{"formula": "K4(CO3)2·3H2O", "sg": "C2/c, monoclinic", "xc": "r²SCAN+rVV10", "elastic constant (C44) [GPa]": 14.4, "elastic constant (C55) [GPa]": 17.9, "elastic constant (C66) [GPa]": 12.7, "elastic constant (C15) [GPa]": -2.6, "elastic constant (C25) [GPa]": 4.8, "elastic constant (C35) [GPa]": 0.9}
{"formula": "Ca4Au5In", "sg": "P4/mmm, tetragonal", "xc": "r²SCAN", "mean Bader basin volume (Ca) [Å³]": 13.6, "mean Bader basin volume (Au) [Å³]": 31.0, "mean Bader basin volume (In) [Å³]": 19.3}
{"formula": "Zr3CTe3", "sg": "P2_1/m, monoclinic", "xc": "r²SCAN", "absorption of a small sphere in water (400 to 700 nm) [μm²/μm³]": 13, "absorption of a small sphere in water (700 to 1350 nm) [μm²/μm³]": 6.2}
{"formula": "Sr3ZnGe2O8", "sg": "P-3m1, trigonal", "xc": "r²SCAN", "hole mass (in the ab plane) [m_e]": 1.6, "hole mass (along c) [m_e]": 3.3}
{"formula": "Cs4U3Mo3O20", "sg": "P1", "xc": "r²SCAN shifted to the HSE06 gap", "refractive index at long wavelengths": 1.86, "electronic permittivity": 3.45, "refractive index at 589 nm": 1.90, "birefringence at long wavelengths": 0.053, "birefringence at 589 nm": 0.043, "Abbe number": 29}
{"formula": "Na2Co(H2P2O7)2·4H2O", "sg": "P2_1/m, monoclinic", "xc": "r²SCAN+U+rVV10", "largest spin moment within a sphere [μB]": 2.65}
{"formula": "Hf2TiCo2Pd2As4", "sg": "Pm", "xc": "r²SCAN", "nearest neighbours (Co–As) [Å]": 2.30, "nearest neighbours (Pd–As) [Å]": 2.49, "nearest neighbours (Ti–As) [Å]": 2.54, "nearest neighbours (Hf–As) [Å]": 2.70}
{"formula": "C6H8Cl4N4Pt", "sg": "C2/c, monoclinic", "xc": "r²SCAN+rVV10", "electron density of states mass [m_e]": 6.5, "effective density of conduction states at 300 K [per cm³]": 4.2e+20, "distance to the next conduction band [eV]": 0.00, "hole mass [m_e]": 16, "hole density of states mass [m_e]": 16, "effective density of valence states at 300 K [per cm³]": 1.5e+21}
{"formula": "CaAgGa2", "sg": "Pnma, orthorhombic", "xc": "r²SCAN", "plasma frequency [eV]": 3.88, "rms Fermi velocity [×10⁵ m/s]": 5.84, "resistivity times mean free path [×10⁻¹⁶ Ω m²]": 20.3, "lowest plasma frequency [eV]": 3.07, "highest plasma frequency [eV]": 5.01, "resistivity times mean free path along best axis [×10⁻¹⁶ Ω m²]": 12.0}
{"formula": "Rb2MgCl4", "sg": "I4/mmm, tetragonal", "xc": "r²SCAN+rVV10", "mean Bader charge (Rb) [e]": 0.87, "mean Bader charge (Mg) [e]": 1.74, "mean Bader charge (Cl) [e]": -0.87}
{"formula": "Gd4OsCl4", "sg": "C2/c", "xc": "r²SCAN+rVV10 shifted to the HSE06 gap", "calculated onset above band gap [eV]": 0.05, "onset of direct absorption at 10 per μm [eV]": 1.71, "direct absorption at 589 nm [per μm]": 24, "efficiency of an ideal solar cell 0.5 μm thick by direct absorption [%]": 30.8}
{"formula": "K3Tb2ErS6", "sg": "C2/m, monoclinic", "xc": "r²SCAN+rVV10", "mean Bader charge (K) [e]": 0.80, "mean Bader charge (Tb) [e]": 1.96, "mean Bader charge (Er) [e]": 1.98, "mean Bader charge (S) [e]": -1.38}
{"formula": "C26H24Cl6Ga2P2", "sg": "P-1, triclinic", "xc": "r²SCAN+rVV10 shifted to the HSE06 gap", "refractive index at 589 nm (at 30° from a)": 1.74, "refractive index at 589 nm (at 49° from b)": 1.82, "refractive index at 589 nm (at 45° from b)": 1.93}
{"formula": "BaPtGa2", "sg": "Cmcm", "xc": "r²SCAN", "field gradient Vzz (Ba) [×10²¹ V/m²]": -14.0, "field gradient's asymmetry (Ba)": 0.93, "quadrupole coupling size (Ba) [MHz]": 79.9, "highest NQR line (Ba) [MHz]": 45.3, "field gradient Vzz (Ga) [×10²¹ V/m²]": 6.87, "field gradient's asymmetry (Ga)": 0.06}
{"formula": "SrScNi10", "sg": "Pmmm, orthorhombic", "xc": "r²SCAN", "log moment slope with log volume": 1.17, "hydrostatic bulk modulus [GPa]": 144}
{"formula": "TiPtAl", "sg": "P-62m, hexagonal", "xc": "r²SCAN", "volume [Å³ per atom]": 15.9}
{"formula": "Pt8Al", "sg": "I4/mmm, tetragonal", "xc": "r²SCAN", "elastic constant (C11) [GPa]": 377, "elastic constant (C12) [GPa]": 181, "elastic constant (C13) [GPa]": 229, "elastic constant (C33) [GPa]": 328, "elastic constant (C44) [GPa]": 99.4, "elastic constant (C66) [GPa]": 56.1}
{"formula": "Y5In2Si", "sg": "Pbam", "xc": "r²SCAN", "nearest neighbours (Y–Si) [Å]": 2.93, "nearest neighbours (Y–In) [Å]": 3.17}
{"formula": "CaSc2Mg3", "sg": "P4/mmm", "xc": "r²SCAN", "quadrupole coupling size (Sc) [MHz]": 5.62, "highest NQR line (Sc) [MHz]": 1.21}
{"formula": "Cu2FeGeS4", "sg": "I-4, tetragonal", "xc": "r²SCAN", "field gradient Vzz (Fe) [×10²¹ V/m²]": 12.5, "field gradient's asymmetry (Fe)": 0.01, "field gradient Vzz (Ge) [×10²¹ V/m²]": -0.25, "field gradient's asymmetry (Ge)": 0.16, "quadrupole coupling size (Ge) [MHz]": 1.21, "highest NQR line (Ge) [MHz]": 0.201}
{"formula": "Zn4Mn5Te3O18", "sg": "C2/c, monoclinic", "xc": "r²SCAN+U", "net magnetic moment [μB per atom]": 0.00}
{"formula": "Tm3Cu4Sn4", "sg": "Immm", "xc": "r²SCAN", "mean interband ε2 from 800 to 2500 nm": 21}
{"formula": "C6H6BFO2", "sg": "P2_1/c, monoclinic", "xc": "r²SCAN+rVV10", "electrons per atom (filled shells, O 2p)": 4.9, "band centre from the valence band top (filled shells, O 2p) [eV]": -4.34, "electrons per atom (filled shells, F 2p)": 5.3, "band centre from the valence band top (filled shells, F 2p) [eV]": -5.48}
{"formula": "NaTaBr6", "sg": "R-3, rhombohedral", "xc": "r²SCAN+rVV10", "field gradient Vzz (Na) [×10²¹ V/m²]": -0.044, "field gradient's asymmetry (Na)": 0.00, "quadrupole coupling size (Na) [MHz]": 0.110, "highest NQR line (Na) [MHz]": 0.055, "field gradient Vzz (Ta) [×10²¹ V/m²]": -0.122, "field gradient's asymmetry (Ta)": 0.00}